formula, symmetry, system, functional, four-phonon share of heat-carrying phonon scattering in per cent, off-diagonal contribution to lattice thermal conductivity in percent
Ca2H3Br, P-3m1, at 300 K, r2SCAN, 25, 15